DFT results

Crystal, Symmetry, Case, Theory, Remark, Result
MgLaCuGa, "F4̄3m, no. 216", "Pb-for-Mg substitution, 1 in 8", DFT-r2SCAN, -, density of states within about 0.4 eV of the Fermi level 0.413 states/eV per atom
Sc₃SiTe₂, "C2/m, no. 12", "I-for-Te substitution (site 2 of 3), 1 in 12", DFT-PBEsol, -, density of states within about 0.4 eV of the Fermi level 0.418 states/eV per atom
Sc₂Rh₄ZnGa, "P4/mmm, no. 123", "neutral Rh-on-Sc antisite defect (site 1 of 2), 32-atom cell", rev-vdW-DF2, -, density of states within about 0.4 eV of the Fermi level 0.431 states/eV per atom
Mg₅HfAu₆, "P1̄, no. 2", "neutral Hf-on-Mg antisite defect (site 1 of 3), 24-atom cell", DFT-HSE06, -, density of states within about 0.4 eV of the Fermi level 0.342 states/eV per atom
ZrNiCuAl, "P3̄m1, no. 164", -, AM05, -, density of states within about 0.4 eV of the Fermi level 0.539 states/eV per atom
Fe₄CoPt, "P2/m, no. 10", -, DFT-PBEsol, -, density of states within about 0.4 eV of the Fermi level 0.857 states/eV per atom; spin polarisation near the Fermi level -50.74 %; largest spin moment on one atom 2.658 μB
Ir4Cu3O12, Im-3, "Au substituting for Cu, 1 in 6", DFT-HSE06, -, density of states within about 0.4 eV of the Fermi level 0.375 states/eV per atom
LaNiAl₄Ge₂, "R3̄m, no. 166", "neutral vacant La site, 32-atom cell", HISS, -, density of states within about 0.4 eV of the Fermi level 0.259 states/eV per atom
Co₉PdB₄P₂, "P1, no. 1", close pair, DFT-PBEsol, -, density of states within about 0.4 eV of the Fermi level 0.919 states/eV per atom; spin polarisation near the Fermi level -18.22 %; net spin moment of the cell 5.242 μB; largest spin moment on one atom 0.551 μB; interaction energy of the pair (negative for attraction) -0.608 eV
Y₂FeIr₄P₃, "P4̄m2, no. 115", "Ni-for-Fe substitution, 1 in 4", DFT-HSE06, -, density of states within about 0.4 eV of the Fermi level 0.203 states/eV per atom; spin polarisation near the Fermi level 1.01 %; net spin moment of the cell 9.625 μB; largest spin moment on one atom 3.197 μB
V₃C, "Cmcm, no. 63", "Si-for-C substitution, 1 in 6", DFT-PBEsol, -, density of states within about 0.4 eV of the Fermi level 0.629 states/eV per atom
La₂Pt₈P, "Cm, no. 8", "neutral vacant Pt site (site 1 of 5), 33-atom cell", r2SCAN+SOC, -, density of states within about 0.4 eV of the Fermi level 0.448 states/eV per atom
Si₃C₂Ge, "P2, no. 3", -, DFT (LDA), "doubtful: the average over energy may be far from the value at the Fermi level itself, and can even change the other way", density of states within about 0.4 eV of the Fermi level 0.106 states/eV per atom
Ti₅Rh₃, "P6₃/mcm, no. 193", "Zr-for-Ti substitution (8-fold site), 1 in 20", DFT-r2SCAN, -, density of states within about 0.4 eV of the Fermi level 1.068 states/eV per atom
Rh₅Co₇, "P3m1, no. 156", -, DFT-HSE06, "doubtful: the run may have ended in a false, metastable or unconverged electronic or spin state", density of states within about 0.4 eV of the Fermi level 0.452 states/eV per atom; spin polarisation near the Fermi level -23.67 %
W₃FeB₃, "Cmcm, no. 63", "Mo-for-W substitution (15-fold site), 1 in 18", DFT-PBEsol, -, density of states within about 0.4 eV of the Fermi level 0.519 states/eV per atom
SrPt₅Sb, "P1̄, no. 2", "neutral Pt-on-Sb antisite defect, 42-atom cell", r2SCAN+SOC, -, density of states within about 0.4 eV of the Fermi level 0.709 states/eV per atom
La₂Pd₂Pt₄Ga, "C2, no. 5", -, DFT-r2SCAN, -, density of states within about 0.4 eV of the Fermi level 0.341 states/eV per atom; energy of mixing from La2Pt6Ga and La2Pd6Ga in the C2/m structure -16.18 meV/atom
TiPd₄Al₃, "R3̄m, no. 166", -, HSEsol, -, density of states within about 0.4 eV of the Fermi level 0.367 states/eV per atom
ScZr₄N₄, "I4/m, no. 87", "C-for-N substitution, 1 in 16", DFT-PBEsol, -, density of states within about 0.4 eV of the Fermi level 0.351 states/eV per atom
Rh2CuSi, P4/mmm, "neutral Rh-on-Cu antisite, 32-atom cell", vdW-DF-C09, -, density of states within about 0.4 eV of the Fermi level 0.616 states/eV per atom
Cd₂InVAs₄, "I4̄, no. 82", "Mo-for-vanadium substitution, 1 in 4", DFT-r2SCAN, -, density of states within about 0.4 eV of the Fermi level 0.246 states/eV per atom
In5As2Sb3, C2/m, "neutral Sb-on-In antisite (site 3 of 3), 30-atom cell", DFT-HSE06, -, density of states within about 0.4 eV of the Fermi level 0.416 states/eV per atom
CaCuSi2, Cmcm, -, DFT (LDA), -, density of states within about 0.4 eV of the Fermi level 0.299 states/eV per atom
MnAl₃, "Fmmm, no. 69", -, DFT-PBEsol, -, density of states within about 0.4 eV of the Fermi level 0.425 states/eV per atom; spin polarisation near the Fermi level -5.60 %; shear modulus (Hill average) 81.75 GPa; Young's modulus (Hill average) 201.9 GPa; largest spin moment on one atom 1.836 μB; Poisson's ratio (Hill average) 0.235
infinite-layer CaCuO₂, -, "Nb-for-Cu substitution, 1 in 8", DFT-PBEsol, -, density of states within about 0.4 eV of the Fermi level 0.195 states/eV per atom
BaMg4Ge3, P4/mmm, "neutral Ba interstitial, 32-atom cell", DFT-HSE06, -, density of states within about 0.4 eV of the Fermi level 0.143 states/eV per atom
Tl₄SSe, "P1̄, no. 2", -, DFT-PBEsol, -, density of states within about 0.4 eV of the Fermi level 0.112 states/eV per atom; shear modulus (Hill average) 9.60 GPa; Young's modulus (Hill average) 24.97 GPa; Poisson's ratio (Hill average) 0.300; longitudinal speed of sound in a polycrystal 1.984 km/s; transverse speed of sound in a polycrystal 1.059 km/s
HfPtGe, "P6̄2m, no. 189", -, DFT (LDA), -, density of states within about 0.4 eV of the Fermi level 0.408 states/eV per atom
RuZn₃Cd₃, "C2/m, no. 12", -, optB88-vdW, -, density of states within about 0.4 eV of the Fermi level 0.395 states/eV per atom
Ti₆TaSiC₄, "P6̄m2, no. 187", -, DFT-PBEsol, -, density of states within about 0.4 eV of the Fermi level 0.449 states/eV per atom
Ti₂Sn₃Se₁₀, "P1̄, no. 2", "Bi-for-Se substitution (site 2 of 5), 1 in 20", HSE06+D3(BJ), -, density of states within about 0.4 eV of the Fermi level 0.159 states/eV per atom